DFT results

According to r2SCAN, the scandium nickel silicide Sc5NiSi2 in Ima2 has an average volume per atom of 19.2 Å3/atom.
According to r2SCANh, the cobalt chromium oxide CoCr5O9 in P-1 has a formation energy from the elements of -2.32 eV/atom.
According to HSE06+D3, the lithium ruthenium tungsten oxide LiRuWO6 in Pbcn has an average volume per atom of 10.4 Å3/atom.
According to r2SCAN, BaRu2P2 in I4/mmm has a net magnetic moment μ of 0.00 μ_B/atom.
According to r2SCAN, the europium hafnium oxide EuHfO3 in R-3c has a calculated band gap of 0.43 eV.
According to r2SCAN, F6Na3Sb in C2/m has a calculated min. direct gap of 4.81 eV.
At the r2SCAN level, Cl9K4NTc2 in P4/mmm shows a calculated band gap of 1.36 eV.
At the r2SCAN+U level, the nickel cobalt aluminum oxide NiCoAlO4 in P2/c shows an average volume per atom of 9.3 Å3/atom.
At the PBE level, Na2SnO3 in C2/m shows an average volume per atom of 12.6 Å3/atom.
At the PBE level, the Li-Zn-Al compound Li12Zn5Al3 in R3m shows a net magnetic moment μ of 0.00 μ_B/atom.
At the r2SCAN level, the cadmium iron oxide CdFeO3 in Pnma shows an average volume per atom of 10.4 Å3/atom.
According to r2SCAN, the cesium copper oxide Cs14Cu11O13 in C2 has a crystal density of 4.47 g/cc, a decomposition energy ΔE_d (compound minus competing phases) of 33 meV atom⁻¹ and a cohesive energy per atom of 3.41 eV/atom.
According to r2SCAN+U, the cesium chromium fluoride CsCr2F6 in Pnma (remark: the magnetic order is undecided) has a maximum on-site magnetic moment of 3.10 Bohr magnetons, a saturation magnetic polarisation J_s of 0.59 T and an energy by which FM order is favored over the best competing order of 1 meV per magnetic atom.
At the r2SCAN level, Li2Ta2AlN2 in P63/mmc shows a net magnetic moment μ of 0.00 μ_B/atom.
At the r2SCAN+U level, the manganese indium oxide MnInO3 in R3 shows an average volume per atom of 11.4 Å3/atom.
According to r2SCAN, the potassium lanthanum zirconium sulfide KLaZr2S6 in C2/m has a crystal density of 3.02 g/cc, a decomposition energy ΔE_d (compound minus competing phases) of 27 meV atom⁻¹ and a cohesive energy per atom of 5.34 eV/atom.